According to r²SCAN, ScAgZnIn in F-43m has a bulk modulus B of 90 GPa.